Calculations on a vacuum-separated HfO2 (100) slab containing 6 cation layers and constructed from the monoclinic structure (space group P21/c) (adsorbate density 1 NH3/27 Å² on each face) with r²SCAN+rVV10 (remark: not checked against measurements) yield a γ_surf (mean of both faces, relative to the crystal and free NH3 at 0 K) of 1.15 J m-2, a relative energy ΔE taking the bulk m-phase (P21/c) and isolated NH3 at 0 K as zero of 325.3 meV per cation and a ΔE per adsorbed NH3 with respect to the clean film (negative when adsorption is favored) of -1.787 eV.
Calculations on S at the Σ5 (001) twist grain boundary in bcc Mo (one solute atom per 0.99 nm²) with RPBE (remark: only its sign in r2SCAN was checked against measurements) yield a Rice-Wang change in work of separation per solute atom, solute left in its as-cleaved position (negative if embrittling) of -2.29 eV.
Calculations on one N2 molecule in amorphous carbon-doped silicon oxide (SiCOH) with a methyl/Si molar ratio of two thirds (represented by Si27C18O45H54) (transition state with closest guest–host pair N···H at 2.52 Å, in one cell's bottleneck centred 1.83 Å from the nearest atom of the glass without the guest) with r²SCAN+rVV10 (remark: the glass is a bond-switching model; one of the path's saddles is unconfirmed, so the barrier may be too low; the top is approximate, as no saddle converged) yield a highest harmonic vibrational wavenumber of the guest in the rigid glass of 2490 1/cm, a 2nd highest harmonic frequency from the guest-only partial Hessian of 170 1/cm, a harmonic vibrational frequency of the guest's 3rd highest mode with the glass atoms frozen of 160 1/cm, an ω_harm of the guest (4th highest mode, fixed host) of 100 1/cm and an ω_harm of the guest (5th highest mode, fixed host) of 60 1/cm.
With DFT-r2SCAN, we obtain for an H atom (of a hydroxyl; nearest O at 1.004 and 1.61 Å; its O has Ga at 1.83 Å (which has 4 O), In at 2.16 Å (6 O)) at interstitial H (charge +1; as a hydroxyl; nearest metals Ga at 2.3 Å, Ga at 2.5 Å, Ga at 2.6 Å, In at 2.7 Å and In at 3.5 Å) in amorphous mixed oxide of indium, gallium and zinc in the atomic proportions 2:2:1 (remark: such values missed their lab check, which had only other elements; a learned potential made the glass; includes a lasting rearrangement of the glass) a nuclear quadrupole coupling constant C_Q of ²H of 0.180 MHz and a quadrupole asymmetry parameter η of 0.09.